Simulation summary

With LAK on r2SCAN geometries, we obtain for an H atom (neighbours In at 1.79 Å (which has 4 O), In at 2.16 Å (5 O); nearest O at 2.80 and 2.82 Å) at an O vacancy holding one H (charge 0; as H on metal; the missing O was bonded to 2 In, 1 Ga and 1 Zn; nearest metals In at 1.9 Å, In at 2.5 Å, Zn at 2.6 Å, Ga at 2.9 Å and Zn at 3.4 Å) in InGaZnO4 in a low-density amorphous state at 4.75 g/cm³ (remark: a learned potential made the glass; it may ionize in a larger cell; this form is never the stable one in HSE06) a local s spin magnetization inside the PAW sphere of 0.003 electrons.